Within HSE06, NiCa4O5 (No. 26) (remark: the magnetic order is undecided) is found to have a site magnetic moment (max.) of 1.71 μ_B, a μ_0M_s of 0.00 T and a ferromagnetic stabilization energy relative to the lowest competing magnetic order of -13 meV per magnetic atom.
CuPrO3 (No. 62) was studied in r2SCAN+U (remark: 4f moments left out), where its site magnetic moment (max.) equals 0.81 μ_B, its μ_0M_s equals 0.00 T and its ferromagnetic stabilization energy relative to the lowest competing magnetic order equals -203 meV per magnetic atom.
Within r2SCAN, V2Nb13O15 (No. 123) is found to have a site magnetic moment (max.) of 1.37 μ_B, a μ_0M_s of 0.00 T, an absolute spin polarisation at the Fermi level of 0.00 % and a ferromagnetic stabilization energy relative to the lowest competing magnetic order of -99 meV per magnetic atom.
When Ru18Fe2Ti9B8 (phase not stated) is measured, the saturation moment per atom is 0.0324 μB (5 K, at 7 T). Ru18Fe2Ti9B8 (No. 127) was studied in r2SCAN, where its site magnetic moment (max.) equals 3.14 μ_B, its μ_0M_s equals 0.00 T and its absolute spin polarisation at the Fermi level equals 0.00 %.